First-principles data

| compound | space group | case | method | remark | result | lab value |
|---|---|---|---|---|---|---|
| Ta2Co2AlSb (tantalum cobalt aluminum antimonide) | I-42d | (110) face, film 8.2 angstroms in thickness | optPBE-vdW | - | E_vac − E_F 4.46 eV | - |
| Cu2SiS3 | Cmc21 | (110) face, film 5.4 angstroms in thickness | DFT (PBEsol) | - | specific surface energy 0.40 J/m² | - |
| TiIr2Cu intermetallic | P4/mmm | - | DFT (r2SCAN) | - | density of electronic states g(E) within roughly 0.4 eV on either side of the Fermi level 0.712 states/eV per atom | - |
| Ti3Se5 (titanium selenide) | P-1 | - | DFT (r2SCAN) | - | density of electronic states g(E) within roughly 0.4 eV on either side of the Fermi level 0.595 states/eV per atom | - |
| AgCu8Se6 | R-3 | S substituting for Se, 1 in 12 | DFT (PBEsol) | doubtful: the cells may differ in a second way, such as a distortion that only some of them made, so their differences needn't come from the stated change | substitutional energy -0.12 eV | - |
| paramontroseite VO2 | - | (100) face, film 4.6 angstroms in thickness | PBEsol+DMFT | - | largest lasting magnetic moment of any d shell in the paramagnetic regime 0.684 Bohr magnetons; instantaneous d-shell moment (maximum over sites) 1.600 Bohr magnetons; m*/m_band 2.026 | - |
| MgSc2In | Pmmm | (110) surface, 5.2 Å film | hybrid DFT (HSE06) | doubtful: it includes the strain energy of another functional's geometry | specific surface energy 1.15 J/m² | - |
| Fe3Si (iron silicide) | P4/mmm | - | DFT (LDA) | - | density of electronic states g(E) within roughly 0.4 eV on either side of the Fermi level 0.859 states/eV per atom; spin polarization near the Fermi level 15.12 %; max. atomic spin moment m_s 2.237 Bohr magnetons | Fe3Si (DO3, Fm-3m): ordered moment 2.3 μB (for Fe, B site, neutron diffraction) |
| Y2NiZn7 intermetallic | P-4m2 | neutral zinc vacancy (V(Zn)) (site 4 of 5), 30-atom cell, μ_i = μ_i(pure element) | MACE-MPA-0 (machine-learned potential) | - | defect formation energy 0.85 eV | - |
| Al4N3P | Cmc21 | oxygen-for-nitrogen substitution (O(N)) (site 1 of 2), 1/18 substitution | rVV10 | - | total spin magnetic moment of the cell 0.997 Bohr magnetons; max. atomic spin moment m_s 0.067 Bohr magnetons | - |
| In3Al2PAs4 | Imm2 | (100) face, film 8.3 angstroms in thickness | DFT (r2SCAN) | - | electron affinity (EA) 3.94 eV | - |
| Hf4GaAsN2 | P-6m2 | (11-20) face, film 6.6 angstroms in thickness | PET-OMAD-S (machine-learned potential) | - | specific surface energy 1.75 J/m² | - |
| Ca2ZnSn intermetallic | P4/mmm | - | r2SCAN+D3(BJ)-ATM | - | density of electronic states g(E) within roughly 0.4 eV on either side of the Fermi level 0.376 states/eV per atom | - |
| TaWMo intermetallic | - | (100) surface slab, ≈13 Å thick, Mo → Nb substitution at the outermost Mo sites | hybrid DFT (HSE06) | - | density of electronic states g(E) within roughly 0.2 eV on either side of the Fermi level 0.550 states/eV per atom | - |
| PtPd3 intermetallic | P-6m2 | (11-20) face, film 8.2 angstroms in thickness | DFT (r2SCAN) | - | specific surface energy 1.89 J/m² | - |
| Al6Ge5 (aluminum germanide) | R-3c | - | r2SCANh | - | calculated largest energy gap near the Fermi level 1.091 eV; calculated energy of the lowest unoccupied state relative to the highest occupied state 1.091 eV | - |
| Fe2Co3Pt5 | P4/mmm | (110) surface, 5.7 Å film | DFT (r2SCAN) | - | specific surface energy 2.19 J/m² | - |
| LiMg3Rh4Zn4 intermetallic | Cm | - | HSE12+SOC | doubtful: it includes the strain energy of another functional's geometry | energy relative to the composition-weighted average of MgRhZn and LiRhZn in their Amm2 forms 14.08 meV/atom | - |
| enargite-type Cu3PSe4 | - | iridium-for-copper substitution (Ir(Cu)) (site 1 of 2), 1/12 substitution | DFT (r2SCAN) | - | a 7.779 angstrom; lattice constant b 6.605 angstrom; cell length c 6.426 angstrom; average distance from the dopant site to its 4 nearest neighbors 2.376 angstrom; relative change in volume per atom 1.160 % | - |
| CaZnGe2N4 | I-4 | - | hybrid DFT (HSE06) | - | calculated energy band gap 3.13 eV | - |
| In2PAs | Cm | (010) face, film 10.6 angstroms in thickness | r2SCAN+D3(BJ)-ATM | - | valence band maximum below the vacuum level 5.24 eV | - |
| TaNb2W3 | P4/mmm | - | DFT (r2SCAN) | - | volume 16.8 Å³/atom | - |
| TaSnS4 (tantalum tin sulfide) | C2/m | 2D sheet, 1-layer slab | r2SCAN+D3(BJ) | - | calculated energy band gap 0.00 eV | - |
| Ti2W2C3 (titanium tungsten carbide) | R3m | niobium-for-titanium substitution (Nb(Ti)) (3-fold site), 1/8 substitution | r2SCAN+rVV10+SOC | doubtful: it includes the strain energy of another functional's geometry | substitutional energy 0.31 eV | - |